a-InGaZnO (In:Ga:Zn = 1:3:2), O atom (bonded to 1 In and 2 Ga; 2.89 Å from the defect) at an O vacancy with one H 3.8 Å away (charge -1; as H on metal; the missing O was bonded to 3 Ga; the metals nearest to the vacant site are Ga at 1.4 Å, In at 2.1 Å, Zn at 2.4 Å, Ga at 3.3 Å and Ga at 3.4 Å) by r2SCAN (remark: such values missed their lab check; a learned potential made the glass; metals trap two of the electrons, and in HSE06 such forms are almost never as stable as charge +1) → oxygen-17 quadrupolar coupling C_Q -5.51 MHz, electric field gradient asymmetry parameter 0.81
Al2Sc [Fd-3m], free-standing 0.62 nm thick (110) film, 5 atomic layers, both faces Al-terminated by RPBE on rescaled r2SCAN geometries (remark: this method missed its lab check on elements' work functions) → workfunction ϕ 4.42 eV
AlN:Hf with compensating cation vacancies, layered hexagonal with the layers fixed flat, cation-site fractions 6.25% Hf and 2.08% vacant, in-plane cell vectors of the wurtzite phase's (0001) plane scaled by +1% biaxial strain, one special quasi-random Al44Hf3N48 cell by HSE06 on r2SCAN+rVV10 geometries (remark: not checked against measurements) → valence band maximum relative to that of the wurtzite film, aligned at the anions 0.13 eV, conduction band minimum relative to that of the wurtzite film, aligned at the anions 0.20 eV
gas-phase abstraction reaction of F atoms with Al(C2H5)3 to give Al(CH3CH)(C2H5)2 and HF by ωB97M-V//ωB97X-D3(BJ) → Eckart tunneling correction factor for the highest transition state at 100 °C 1, Eckart tunneling correction factor for the highest transition state at 200 °C 1, Eckart tunneling correction factor for the highest transition state at 300 °C 1, Eckart tunneling correction factor for the highest transition state at 400 °C 1
h-boron nitride [#194], N_B–H_i center, Cs-symmetric defect with net charge 0, using measured cell parameters by RPBE → H-N bond distance at the defect site 1.009 Å, H···N distance from the defect H atom to the nearest acceptor it points toward 2.037 Å, average N–N bond length over 2 bonds to the defect N 1.418 Å
CH3CH2CH2CH3 adsorbed on RuAl(110) exposing both Al and Ru atoms by RPBE//rev-vdW-DF2 (remark: the same calculation in rev-vdW-DF2 missed its lab check) → binding energy to the surface (negative if bound) 0.18 eV, reaction energy of formation from gaseous CH4 and gaseous H2 2.57 eV
Ga vacancy decorated with 2 H atoms near the Al2SiO5/GaN(0001) interface, Ga-face GaN(0001)/Al2SiO5, interface no. 1, 3.5 Å on the GaN side by HSE06 (remark: one site in one model) → net spin magnetic moment in charge state 0 1 μ_B, maximum Hirshfeld spin moment on a single atom (N), charge state 0 0.73 μ_B
single Mo adatom on the Cu(111) surface alloy with 25 at.% Ti in the outermost layer by transition-state theory on r2SCAN+rVV10 (remark: not checked against measurements; the added element's arrangement is assumed; the prefactor is assumed, and may be tenfold off) → Γex per path for adatom exchange with a surface atom at 25 °C 15 s⁻¹, Γex per path for adatom exchange with a surface atom at 100 °C 3300 s⁻¹, Γex per path for adatom exchange with a surface atom at 250 °C 1.5e+06 s⁻¹, Γex per path for adatom exchange with a surface atom at 400 °C 4.3e+07 s⁻¹
single Ru adatom on one pseudomorphic layer of Cu grown on Pt(111) by r2SCAN+rVV10 (remark: not checked against measurements; the search for paths was incomplete; the adatom is metastable, as it's lower once it enters or rearranges the surface; it's partly embedded in the top layer; functionals disagree on its spin; the added element's arrangement is assumed) → hopping diffusion barrier E_hop along the lowest-barrier direction 0.172 eV, E_exch, barrier for swapping with a top-layer atom 0.058 eV
(100)-oriented NiO with a clean surface, etch step CH3F(g) → CH3 (on 1 Ni) + F (on 1 Ni) (CH3F breaking its C-F bond), 1.38 nm^2 surface supercell by r2SCAN+rVV10 (remark: no Hubbard U) → interatomic F-C distance in the activated complex (bond cleaved by the reaction) 2.24 Å, lower bound for the TS imaginary mode (magnitude) 346 1/cm
1:1 complex formation in water (MoO(OH)3(H2O) + NH2OH ⇄ MoO(NH2OH)(OH)3(H2O)), ligand, in any protonation state: hydroxylamine by PBE0-D3(BJ)/SMD//B3LYP-D4 with 12 explicit outer waters (remark: not checked against measurements, and ωB97M-V/SMD's mean absolute error on binding constants is 2.5 log units) → log K at 25 °C 3.9
reaction NH3* + F* → NH2* + HF* on Mo(321) precovered with 10.8 F per nm², cell cross-section 1.11 nm^2 by r2SCAN+rVV10//rev-vdW-DF2 (remark: the same calculation in rev-vdW-DF2 missed its lab check on clean surfaces' barriers) → reverse reaction barrier with respect to separately adsorbed products 0.36 eV
zinc blende Si0.5Ge0.5 [#216], Sb_Si–V_Si center, ordered compound, not a random alloy, M_tot(q = 0) = 1 μB, M_tot(q = -1) = 2 μB by DD-r2SCAN (remark: the same atoms are lower as another defect; the spin is unsure; such values missed their lab check) → vertical optical emission energy, conduction band to defect, charge 0 before capture 0.55 eV, vertical optical transition energy for electron ionization at q = -1 0.74 eV, vertical transition energy for radiative hole capture, initial charge state -1 0.36 eV, vertical valence-band-to-defect transition energy, initial charge 0 0.55 eV
W [Im-3m], V on W's site at the 1/2⟨111⟩ screw dislocation, Burgers vector 1/2⟨111⟩, line along ⟨111⟩, one defect per 8.2 Å of line by PBEsol → dNN(V) at the dislocation core 2.64 Å, q_Löwdin(V) at the dislocation core 0.33 e, separation between the most favourable binding site and the centre of the dislocation core 3.0 Å, Voronoi excess volume of its most favourable core site before segregation 1.4 %
(101)-oriented alpha-cristobalite SiO2 with a silanol number of 4.9 OH/nm2 (all single silanols), reaction Al-O-H* + ZrCl4 → Al-O-ZrCl3* + HCl (next cycle's ligand exchange; following O-H* + AlMe3 → O-AlMe2* + CH4 and then O-AlMe2* + H2O → O-AlMe(OH)* + CH4 and then O-AlMe(OH)* + H2O → O-Al(OH)2* + CH4; the grafted Al is bonded to one O and one OH of the surface), slab area 1.63 nm² per cell by transition-state theory on rev-vdW-DF2//r2SCAN+rVV10 (remark: r2SCAN+rVV10 missed its lab check on barriers; the products lie above the transition state; the starting surface has a lower form) → decadic logarithm of the unimolecular rate constant (s⁻¹) for reaction of the adsorbed complex at 100 °C 1.2, decadic logarithm of the unimolecular rate constant (s⁻¹) for reaction of the adsorbed complex at 200 °C 3.7, decadic logarithm of the unimolecular rate constant (s⁻¹) for reaction of the adsorbed complex at 300 °C 5.3, decadic logarithm of the unimolecular rate constant (s⁻¹) for reaction of the adsorbed complex at 400 °C 6.4
α-alumina, C_Al–Cl_O center, charge state 0 by r2SCAN (remark: such values missed their lab check, which had only other elements) → initial-state ΔBE(Al 2p) w.r.t. perfect crystal (one atom at r = 2.9 Å from defect center, 3rd highest value of 3 site types at this r) 0.01 eV, initial-state Al 2p core-level binding energy shift relative to the pristine crystal for an atom 2.9 Å from the defect center (2nd highest value among 3 inequivalent site types at that distance) 0.21 eV, aluminum 2p initial-state core-level shift (CLS) in binding energy with respect to the pristine crystal, for the one atom with the highest value among 3 inequivalent types 2.9 Å from the center of the defect 0.44 eV, initial-state shift in Al 2p core-electron binding energy (ΔCEBE) from its perfect-crystal value, for a single atom 3.0 Å from the defect center 0.35 eV, initial-state shift in Al 2p core-electron binding energy (ΔCEBE) from its perfect-crystal value, for a single atom 3.2 Å from the defect center -0.77 eV, initial-state shift in Al 2p core-electron binding energy (ΔCEBE) from its perfect-crystal value, for a single atom 3.4 Å from the defect center 0.08 eV
a-InGaZnO (In:Ga:Zn = 5:1:6), interstitial H (charge -1) by r2SCAN (remark: not checked against measurements; a learned potential made the glass; with the core hole its sign may differ; some sites include a lasting rearrangement of the glass; most sites probably have a lower form) → O 1s initial-state core-level shift, 1σ across 28 sites, per-site mean over O within 4 Å of the defect, relative to the same atoms without the defect 0.12 eV
Al8SbAs7 [F-43m], Cr on Al's site, an ordered alloy, on the 16e site with 3 As + 1 Sb neighbours at a mean 2.49 Å, with the pure elements as reservoirs by HSE06 (remark: a hybrid suits this metal reservoir poorly; not checked against measurements) → formation energy for EF in the middle of the band gap 1.68 eV, lowest-formation-energy charge state at midgap 0.00 e, E_form at the VBM (q = +1) 1.51 eV, E_form at the VBM (q = 0) 1.68 eV, E_form at the VBM (q = -1) 2.61 eV
fluorinated (010)-oriented beta-phase Ga2O3, fluorine areal density 11.6×10¹⁴ cm⁻², reaction Ga(THF)2* + 3 F* → Ga vacancy + GaF3(THF)2(g) at a top Ga atom (originally bonded to 3 F and 2 O), 1.37 nm^2 surface supercell by r2SCAN+rVV10 (remark: not checked against measurements; a state may be metastable; the surface is metastable, as it has a lower form) → ΔE_des of the etch product 4.62 eV
adsorbate-free rutile-type SnO2(110), reaction Sn* + 2 B(CH3)3(g) → [2 B in Sn's place, with 2 CH3 adsorbed]* + Sn(CH3)4(g) at a top Sn atom (originally bonded to 5 O), 1.29 nm^2 surface supercell by r2SCAN+rVV10 (remark: not checked against measurements; a state may be metastable; sensitive to the slab's thickness) → energy change of the conversion reaction -3.25 eV
Co [Fm-3m], solute Cu on the (111) surface, unreconstructed, with the B step (close-packed, with a triangular microfacet), on the vicinal (332) surface with terraces 11.3 Å wide, one Cu per 7.3 Å of step, with Cu as an adatom on the terrace, in an fcc hollow by PBEsol → local magnetic moment on Cu 0.1 μ_B
clean Pd(111) surface, C atom (bonded to H, O and 2 C) of intact adsorbed iPrOH, adsorbate coverage of 0.95 per nm² by r2SCAN+rVV10 → internuclear distance of the carbon-hydrogen bond 1.10 Å, internuclear distance of the carbon-oxygen bond 1.45 Å, r(C-C) 1.51 Å, height z (z = 0 at the top heavy atom of the adsorbate-free surface) 3.3 Å
ordered Ga0.25Al0.75P [#215], Na_Al defect, ordered phase of the alloy by DD-RSH-CAM (remark: a charge may not be stable) → transition level ε(+3/+1) measured from the VBM 0.01 eV, transition level ε(+3/+1) measured down from the CBM 2.45 eV, transition level ε(+1/0) measured from the VBM 0.48 eV, transition level ε(+1/0) measured down from the CBM 1.98 eV, transition level ε(0/-1) measured from the VBM 0.69 eV, transition level ε(0/-1) measured down from the CBM 1.77 eV
elementary step CH3OH* → CH3O* + H* on O-covered Ru(0001) with 11.8 preadsorbed O atoms per nm², cell cross-section 1.02 nm^2 by harmonic transition-state theory on rev-vdW-DF2 (remark: this method missed its lab check on clean surfaces' barriers) → log₁₀ of the forward rate constant kf (s⁻¹) at 200 °C 1.4, log₁₀ of the forward rate constant kf (s⁻¹) at 300 °C 3.4, log₁₀ of the forward rate constant kf (s⁻¹) at 400 °C 4.8, 300 °C reverse rate constant per site at unit coverages, log10(k/s⁻¹) 6.1, log10 of the reactive sticking probability at 300 °C, assuming no blocking by the layer -7.3
Si-O bond breaking by OH⁻(aq) in SiO2 modeled as a Si(OSiH3)F2-OSiH3 cluster, with 6 extra explicit water molecules and 1 M etchant, via an associative route other than the lowest route identified by ωB97M-V/SMD//B3LYP-D4 (remark: this method missed its lab check) → activation free energy at 25 °C (largest rise from the reactants or any earlier minimum) 71.4 kJ mol⁻¹
thermal ALD of CuAl2 on Al/Cu-terminated θ-CuAl2(101) from Cu(P(CH3)3)Cp, then Al(C2H5)3, doses: 10 Pa for 2 s then 100 Pa for 10 s, with 5 s purges by a mean-field microkinetic model on rev-vdW-DF2 (worse than guessing on published processes) (remark: this model missed its lab check; the precursor already loosens a ligand as it lands; the model has no sink for the precursor's carbon, so any that stays limits growth; saturation is unsure, as dense layers rebuild the surface; growth, off the film's composition, with solid C favoured; the amount may depend on the film's assumed reach; the co-reactant alone keeps depositing its own metal) → net growth per cycle (GPC) of Al at 200 °C 3.2 atoms/nm², net growth per cycle (GPC) of Cu at 200 °C 9.8 atoms/nm²
SiO2 on Si0.75Ge0.25(110) pseudomorphic to Si, Si atom (bonded to 4 O at 1.59 to 1.63 Å; bonded to the added O; 4.3 Å into the amorphous SiO2 from the interface) at a Si dangling bond (backed by three O) with added OH (charge 0; 4.5 Å into the amorphous SiO2 from the interface) in a stack by PBEsol ΔSCF on HSE06 geometries (remark: atoms' shifts narrowly missed their lab check; one small model of the interface; the frozen core made Si's shifts 12% too large in test molecules; includes this model's interface dipole) → Si 2p core-level shift relative to the mean binding energy inside defect-free Si0.75Ge0.25 3.11 eV, Si 2p core-level shift in the initial-state approximation, relative to the average for atoms inside the Si0.75Ge0.25 in the absence of the defect 0.73 eV, total Si 2p BE shift minus its initial-state part (ref. mean line inside defect-free Si0.75Ge0.25) 2.38 eV
bare germanium (001) surface with a 2×1 reconstruction, gain peak (mostly the antisymmetric As-H stretch of AsH2 bonded to Ge) in the infrared difference spectrum (after less before, reacting groups only, field normal to the surface, 20 cm-1 line width) of the step AsH3(g) → AsH2* + H* (at the two atoms of one dimer (bare Ge and bare Ge)), supercell cross-section 2.6 nm² by r2SCAN+rVV10 (remark: the product may have lower forms) → harmonic normal-mode frequency 2150 1/cm
a-InGaZnO (In:Ga:Zn = 1:4:1), Ga atom (neighbours O at 1.84, 1.94, 2.00 and 2.06 Å; H at 1.57 Å; nearest metal Ga at 2.92 Å; 1.57 Å from the defect) at an O vacancy with one H 2.3 Å away (charge 0; as H on metal; the missing O was bonded to 1 In and 2 Ga; the metals nearest to the vacant site are Ga at 1.7 Å, Ga at 2.0 Å, In at 2.2 Å, Zn at 3.1 Å and Ga at 3.2 Å) by r2SCAN (remark: a learned potential made the glass; this form is never the stable one in HSE06) → site-projected s spin magnetisation (PAW sphere) -0.005 electrons, l = 1 projected spin population in the atom's PAW augmentation sphere 0.005 electrons, on-site d spin population (PAW sphere) 0.011 electrons
a-In-Ga-O (cation ratio In:Ga = 2:1), O atom (bonded to 3 Ga at 1.86 to 2.07 Å), no defects, quench #5 by r2SCAN (remark: such values missed their lab check; a learned potential made the glass) → oxygen-17 quadrupolar coupling C_Q -4.16 MHz, electric field gradient asymmetry parameter 0.51
polar orthorhombic (Pca21) HfO2 with C on 3.12% of the anion sites and compensating vacancies on 3.12% of the O sites, stress-free, Hf32C2O60 cell by LDA (remark: not checked against measurements) → unit-cell dimension a 5.176 Å, b-axis lattice parameter 4.947 Å, cell parameter c 5.027 Å
amorphous InGaZnO4 with 6.9 OH per nm², C atom (in C4H13N2OTi; bonded to 3 H and N; one of 4 alike) of the adsorbed product of the step O-Ti(NMe2)3* + H2O → O-Ti(NMe2)2(OH)* + HNMe2 (earlier: Ti(NMe2)4 binds at O-H and loses NMe2 as HNMe2), coverage 0.86 per nm² by PBEsol ΔSCF on r2SCAN+rVV10 geometries (remark: its lab check passed, but had no case like this; one small patch, and a learned potential made the glass; the surface is metastable, as it has a lower form; the product may have lower forms) → BE(C 1s) relative to E_vac of the surface prior to adsorption (single-line experimental calibration) 290.42 eV